Computed values

Crystal; Symmetry; experiment; Functional; Calculated band gap [eV]
SrTiO3; P4mm; SrTiO3 (Pm-3m): band gap = 3.2 eV (bulk); SCAN; 2.25